First-principles data

columbite-type NiV2O6 by r2SCAN+U -> DOS effective mass md* of the conduction band 3.2 m_0, conduction-band effective DOS at room temperature 1.4e+20 per cm³, CB1–CB2 separation within the CBM spin channel 0.00 eV, spin splitting between the conduction band edges 0.08 eV, hole effective mass mh* 3.1 m_0, effective hole mass for density of states calculations 4.9 m_0
MnS (manganese sulfide) in Amm2, no. 38 by r²SCAN -> DOS effective mass md* of the conduction band 0.94 m_0, conduction-band effective DOS at room temperature 2.3e+19 per cm³, CB1–CB2 separation within the CBM spin channel 0.22 eV, hole effective mass mh* 1.3 m_0, effective hole mass for density of states calculations 3.3 m_0, effective density of states in the valence band at room temperature 1.5e+20 per cm³
hodgkinsonite (Zn2MnSiO4(OH)2) by r2SCAN+U -> DOS effective mass md* of the conduction band 0.42 m_0, conduction-band effective DOS at room temperature 6.9e+18 per cm³, CB1–CB2 separation within the CBM spin channel 1.28 eV, hole effective mass mh* 9.4 m_0, effective hole mass for density of states calculations 9.0 m_0, effective density of states in the valence band at room temperature 6.8e+20 per cm³
ZnSeO4 in Pnma, no. 62 by r²SCAN -> DOS effective mass md* of the conduction band 0.43 m_0, conduction-band effective DOS at room temperature 7.1e+18 per cm³, CB1–CB2 separation 1.68 eV, hole effective mass mh* 2.8 m_0, effective hole mass for density of states calculations 4.7 m_0, effective density of states in the valence band at room temperature 2.5e+20 per cm³
Fr2RuBr6 (francium ruthenium bromide) in Fm-3m, no. 225 by r2SCAN+rVV10 -> DOS effective mass md* of the conduction band 9.4 m_0, conduction-band effective DOS at room temperature 7.2e+20 per cm³, CB1–CB2 separation within the CBM spin channel 0.00 eV, spin splitting between the conduction band edges 0.82 eV, hole effective mass mh* 9.7 m_0, effective hole mass for density of states calculations 12 m_0
ScNbSi2O8 in I-4m2, no. 119 by r²SCAN -> DOS effective mass md* of the conduction band 5.6 m_0, conduction-band effective DOS at room temperature 3.3e+20 per cm³, CB1–CB2 separation 1.00 eV, hole effective mass mh* 2.5 m_0, effective hole mass for density of states calculations 3.5 m_0, effective density of states in the valence band at room temperature 1.7e+20 per cm³
C18H10F2N2O4 in P-1, no. 2 by r2SCAN+rVV10 -> DOS effective mass md* of the conduction band 7.4 m_0, conduction-band effective DOS at room temperature 5e+20 per cm³, CB1–CB2 separation 0.01 eV, hole effective mass mh* 7.8 m_0, effective hole mass for density of states calculations 9.0 m_0, effective density of states in the valence band at room temperature 6.8e+20 per cm³
double perovskite Sr2SmBiO6 by r²SCAN -> DOS effective mass md* of the conduction band 0.57 m_0, conduction-band effective DOS at room temperature 1.1e+19 per cm³, CB1–CB2 separation 0.26 eV, hole effective mass mh* 4.3 m_0, effective hole mass for density of states calculations 8.8 m_0, effective density of states in the valence band at room temperature 6.5e+20 per cm³
Ca3B2S6 in C2/c, no. 15 by r²SCAN -> DOS effective mass md* of the conduction band 3.3 m_0, conduction-band effective DOS at room temperature 1.5e+20 per cm³, CB1–CB2 separation 0.00 eV, hole effective mass mh* 1.3 m_0, effective hole mass for density of states calculations 4.0 m_0, effective density of states in the valence band at room temperature 2e+20 per cm³
BiMnAlO5 (bismuth manganese aluminum oxide) in Pbam, no. 55 by r2SCAN+U -> DOS effective mass md* of the conduction band 4.3 m_0, conduction-band effective DOS at room temperature 2.2e+20 per cm³, CB1–CB2 separation within the CBM spin channel 0.00 eV, hole effective mass mh* 2.0 m_0, effective hole mass for density of states calculations 2.1 m_0, effective density of states in the valence band at room temperature 7.4e+19 per cm³
Rb2CuNiCl6 (rubidium copper nickel chloride) in I4/mmm, no. 139 by r2SCAN+U -> DOS effective mass md* of the conduction band 9.5 m_0, conduction-band effective DOS at room temperature 7.4e+20 per cm³, CB1–CB2 separation within the CBM spin channel 1.24 eV, hole effective mass mh* 0.96 m_0, effective hole mass for density of states calculations 2.9 m_0, effective density of states in the valence band at room temperature 1.2e+20 per cm³
Nb3SeI4Cl3 in P3m1, no. 156 by r2SCAN+rVV10 -> DOS effective mass md* of the conduction band 6.1 m_0, conduction-band effective DOS at room temperature 3.8e+20 per cm³, CB1–CB2 separation 0.68 eV, hole effective mass mh* 8.0 m_0, effective hole mass for density of states calculations 16 m_0, effective density of states in the valence band at room temperature 1.6e+21 per cm³
Rb2LaUSe4 (rubidium lanthanum uranium selenide) in P2/m, no. 10 by r2SCAN+rVV10 -> DOS effective mass md* of the conduction band 0.99 m_0, conduction-band effective DOS at room temperature 2.5e+19 per cm³, CB1–CB2 separation within the CBM spin channel 0.02 eV, hole effective mass mh* 3.1 m_0, effective hole mass for density of states calculations 4.2 m_0, effective density of states in the valence band at room temperature 2.2e+20 per cm³
Ag2CoV2S6 (silver cobalt vanadium sulfide) in C2/m, no. 12 by r²SCAN -> DOS effective mass md* of the conduction band 5.1 m_0, conduction-band effective DOS at room temperature 2.9e+20 per cm³, CB1–CB2 separation within the CBM spin channel 0.01 eV, spin splitting between the conduction band edges 0.52 eV, hole effective mass mh* 5.6 m_0, effective hole mass for density of states calculations 5.7 m_0
Na3LiNp2N6 in C2/m by r²SCAN -> DOS effective mass md* of the conduction band 4.1 m_0, conduction-band effective DOS at room temperature 2.1e+20 per cm³, CB1–CB2 separation 0.27 eV, hole effective mass mh* 2.1 m_0, effective hole mass for density of states calculations 3.4 m_0, effective density of states in the valence band at room temperature 1.6e+20 per cm³
TlNpH2F8 in P-1, no. 2 by r2SCAN+rVV10 -> DOS effective mass md* of the conduction band 14 m_0, conduction-band effective DOS at room temperature 1.3e+21 per cm³, CB1–CB2 separation within the CBM spin channel 0.14 eV, spin splitting between the conduction band edges 0.51 eV, effective hole mass for density of states calculations 26 m_0, effective density of states in the valence band at room temperature 3.3e+21 per cm³